| Formula | System | Method | Remark | ΔE (stoichiometric to hydroxylated interface, O2 and H2 references, 0 K, uncorrected) [eV per OH added] |
|---|---|---|---|---|
| shorted FeCAP made of (001)-oriented Pca21 Hf0.5Zr0.5O2 and (111)-oriented, titanium-terminated TiN electrodes | 8 cation planes thick, ordered alloy, rock-salt TiN strained to fit the film, abrupt single-domain model, polarization counted from cubic fluorite, with 1/2 O added and 1/2 H added for each outermost cation at its top interface, polarized away from the top interface | RPBE on r2SCAN+rVV10 geometries | not checked against measurements; the film became distorted at an interface; the reference film became distorted at an interface; includes any change in the interface's reconstruction | -4.78 |